DFT results

According to r²SCAN, an O atom (bonded to 4 Zn; 3.60 Å from the defect) at interstitial H (charge +1; as a hydroxyl; nearest metals Zn at 2.3 Å, Zn at 2.4 Å, Zn at 2.5 Å, Zn at 2.5 Å and Zn at 2.8 Å) in amorphous In-Zn mixed oxide with a molar In-to-Zn ratio of 1:5 (remark: not checked against measurements; a learned potential made the glass; without the cell's charged background, about 0.2 eV higher per unit of positive charge; with the core hole its sign may differ) has an initial-state O 1s binding-energy shift (relative to its element's mean in the defect-free film) of 0.60 eV and an initial-state O 1s binding-energy shift (relative to the same atom without the defect) of 0.16 eV.
According to RPBE on r²SCAN+rVV10 geometries, an MFM capacitor at V = 0 (film: Pca21 ZrO$_{2}$ (001), both electrodes: TiB$_{2}$ (0001) with B termination) (single-domain film of 8 cation layers, sharp interfaces, TiB$_{2}$ (AlB$_{2}$ structure) strained to the film lattice, P relative to cubic fluorite) (remark: not checked against measurements) has an out-of-plane electric field in the film (negative if it opposes the polarization) of 3.7 MV/cm.
At the r²SCAN level, heavily manganese-doped 4H-SiC (P6_3mc) with 1.56% silicon-site substitution (7.6×10²⁰ cm⁻³) (neutral dopants periodically arranged on quasi-cubic sites (4 C neighbors, symmetry 3m), undoped lattice constants from r2SCAN, SOC omitted) (remark: not checked against measurements; another form is close in energy, and other methods may prefer it) shows a calculated mean energy of the lowest majority-spin Mn d level in the gap (above the valence band edge) of 1.25 eV, a calculated bottom of the lowest majority-spin Mn d level in the gap (above the valence band edge) of 1.08 eV, a calculated top of the lowest majority-spin Mn d level in the gap (above the valence band edge) of 1.39 eV, a filling of the lowest majority-spin Mn d level in the gap of 52 % and a share on Mn of the lowest majority-spin Mn d level in the gap of 47 %.
According to RPBE, substitutional Ti on Sc sites at the Al$_{3}$Sc(111)/TaN(0001) interface (WC-type TaN, Ta-terminated) (1 solute per 0.87 nm², 1:4 surface unit cell match, twist angle 0°, TaN strain -1.6% and -1.6%) (remark: the same calculation in r2SCAN missed its lab check; an idealized interface, with no sites tried inside the TaN; the conductor would break within itself first) has a Rice-Wang change in the work of separation per solute atom (negative if embrittling) (solute on the TaN fracture surface) of 2.46 eV.
According to r²SCAN molecular dynamics, the Se primary knock-on atom (PKA) in WSe$_{2}$ (2H polytype, bonded to 3 W, 168-atom cell at 0 K, r2SCAN+rVV10 lattice, recoil about 3° off [11-20] and 47° from a bonded neighbour, impact parameter 0.2 Å to the Se atom 3.3 Å ahead, single trajectory at 29.7 eV recoil energy) has a time of the highest potential energy of 156.0 fs, a distance of the struck atom from its site (at the highest potential energy) of 2.62 Å, a closest Se-Se approach in the cell of 1.67 Å, a closest Se-W approach in the cell of 1.98 Å and a closest W-W approach in the cell of 2.77 Å.
At the HSE level, a Si atom (bonded to 3 O at 1.61 to 1.67 Å and 1 Si at 2.38 Å; 1.4 Å from the defect's centre; 0.9 Å into the amorphous SiO2 from the interface) at an O vacancy (charge 0; 1.9 Å into the amorphous SiO2 from the interface) in a stack of monoclinic HfO2(001) on amorphous SiO2 (remark: one small model of the interface) shows an intrinsic-atomic-orbital (IAO) charge of Si (ground state) of 1.32 e.
According to r²SCAN+rVV10, the etch step (*C)3Si• + CH2F2(g) → (*C)3SiF + CH2F(g) (the dangling bond taking F from CH2F2) on 4H-SiC(0001) with a monolayer of H (one on each outermost Si atom) (simulation cell of 0.98 nm²) (remark: on the hexagonally stacked one of this polytype's two terraces) has a length of the new Si-F bond in the product of 1.61 Å.
At the r²SCAN+rVV10 level, the etch step (*N)Si(OH)3 + H2O(g) + H2O(g) → *NH + H2O(g) + Si(OH)4(g) (H2O breaking the last Si-N back bond, with a second H2O as the proton's relay; once the site has reacted with 2 H2O; the site also has a dative bond to *NH2) on (10-10) surface of β-Si$_{3}$N$_{4}$ terminated by NH$_{2}$ (4.5 nm⁻²) and NH (4.5 nm⁻²) (simulation cell of 1.32 nm²) (remark: this method missed its lab check on barriers; a barrierless path may exist; a higher saddle may lie on the way; a lower path may exist) shows an activation barrier (from the adsorbed state) of 1.16 eV, a transition-state energy (relative to the separated reactants) of -0.25 eV, a reverse barrier (from an intermediate) of 1.90 eV and an overall barrier (largest rise from any state to a later one, desorption included) of 1.91 eV.